Computed values

r²SCAN run on monoclinic HfO2 (P21/c), S on O's site next to Ta on Hf's site, charge +1, on the O site with 3 Hf at 2.04 to 2.14 Å finished: Bader charge on a single O atom at 2.2 Å from the defect centre, the lower of 2 distinct values there = -1.33 e, mean net Bader charge of 2 oxygen atoms located 2.2 Å from the center of the defect (algebraically higher of 2 site types there) = -1.26 e, QTAIM charge of a single O atom 2.3 Å away from the defect centre = -1.32 e, QTAIM charge of a single O atom 2.9 Å away from the defect centre = -1.31 e, Bader charge on a single Hf atom at 3.0 Å from the defect centre, the lower of 2 distinct values there = 2.59 e, partial charge q from Bader analysis of one Hf atom 3.0 Å away from the defect center, the higher in signed value of 2 types there = 2.65 e
r2SCAN on r2SCAN+rVV10 geometries run on hydroxylated monoclinic ZrO2(001), with 7.5 bridging OH per nm², surface O atom (bonded to 2 Zr, and to Zr of the adsorbate; 0.6 Å below the adsorbate-free surface's top heavy atom; one of 2 alike) beside the adsorbed product of the step O-H* + ZrCp(NMe2)3 → O-Zr(C5H5)(NMe2)2* + HNMe2, coverage 0.93 per nm² (remark: the product may have lower forms) finished: ground-state QTAIM charge of O = -1.31 e, final-state Bader charge of O, including the core-hole charge = -0.81 e, max–min spread in initial-state O 1s chemical shifts among like atoms = 0.22 eV